Computed values

With DFT (PBEsol), we obtain for Au_3 on O-terminated TiN(111), O filling every site of the next N layer (lowest-energy structure found, unreacted with the surface) (remark: the same calculation in r2SCAN+rVV10 missed its lab check; rests on an intact structure that is metastable against reacting with the surface; an idealized termination) a binding energy per atom relative to isolated adatoms (positive = bound) of 1.49 eV, a binding energy of one atom to the rest of the adsorbed cluster, relative to an isolated adatom (positive if bound) of 2.11 eV, a formation energy per atom relative to the bulk metal of 1.71 eV and an E_bind per atom, free-atom reference (positive = stable) of 2.03 eV.

With HSE06+D3(BJ)//r2SCAN+rVV10, we obtain for a 2-atom W cluster on α-cristobalite SiO2(101) with 4.9 single silanols per nm² (lowest form found, unreacted with the surface) (remark: the same calculation in r2SCAN+rVV10 missed its lab check; rests on an intact structure that is metastable against reacting with the surface) a binding energy per atom relative to isolated adatoms (positive = bound) of 2.02 eV, a binding energy of one atom to the rest of the adsorbed cluster, relative to an isolated adatom (positive if bound) of 4.03 eV and an E_bind per atom, free-atom reference (positive = stable) of 2.41 eV.

With HSE06+D3(BJ)//r2SCAN+rVV10, we obtain for Mo_2 supported on Si(100)(2×1)-H, two H per dimer (one on each dimer atom) (best structure found, including reacted configurations) (remark: the same calculation in r2SCAN+rVV10 missed its lab check; an atom lies within the surface; it reacts with the surface, and a lower structure may well be missing; the program warned about an electronic state) a binding energy per atom relative to isolated adatoms (positive = bound) of 0.26 eV.

With DFT (PBEsol), we obtain for Cu_6 cluster on monolayer MoS2 (lowest-energy structure found, unreacted with the surface) (remark: the same calculation in r2SCAN+rVV10 missed its lab check) a binding energy per atom relative to isolated adatoms (positive = bound) of 0.91 eV, a binding energy of one atom to the rest of the adsorbed cluster, relative to an isolated adatom (positive if bound) of 1.86 eV, a formation energy per atom relative to the bulk metal of 1.37 eV, an E_bind per atom, free-atom reference (positive = stable) of 2.71 eV, a reaction energy for dissociation into adsorbed fragments of 4 and 2 atoms of 2.44 eV and a reaction energy for dissociation into adsorbed fragments of 3 and 3 atoms of 2.66 eV.

Calculations on a 3-atom Au cluster on Ru(0001), with a full layer of H in fcc hollows (lowest-energy structure found, unreacted with the surface) with RPBE (remark: the same calculation in r2SCAN+rVV10 missed its lab check; rests on an intact structure that is metastable against reacting with the surface) yield a binding energy per atom relative to isolated adatoms (positive = bound) of 0.56 eV and a binding energy of one atom to the rest of the adsorbed cluster, relative to an isolated adatom (positive if bound) of 1.03 eV.

Calculations on a 4-atom Pd cluster on hydroxylated α-Al2O3(0001), with 15.3 bridging OH per nm² (lowest-energy structure found, unreacted with the surface) with r2SCAN+rVV10 (remark: this method missed its lab check; a much lower form may have been missed) yield a binding energy per atom relative to isolated adatoms (positive = bound) of 1.07 eV, a binding energy of one atom to the rest of the adsorbed cluster, relative to an isolated adatom (positive if bound) of 2.30 eV, an E_bind per atom, free-atom reference (positive = stable) of 2.45 eV and a reaction energy for dissociation into adsorbed fragments of 2 and 2 atoms of 3.63 eV.

Calculations on a cluster of 4 Pt atoms on the clean (100) surface of distorted cubic TaN (lowest-energy structure found, unreacted with the surface) with RPBE (remark: the same calculation in r2SCAN+rVV10 missed its lab check; rests on an intact structure that is metastable against reacting with the surface; a soft, vacancy-free slab, unlike the real crystal) yield a binding energy per atom relative to isolated adatoms (positive = bound) of 0.44 eV, a binding energy of one atom to the rest of the adsorbed cluster, relative to an isolated adatom (positive if bound) of 0.62 eV, a formation energy per atom relative to the bulk metal of 0.18 eV, an E_bind per atom, free-atom reference (positive = stable) of 4.65 eV and a reaction energy for dissociation into adsorbed fragments of 2 and 2 atoms of 1.16 eV.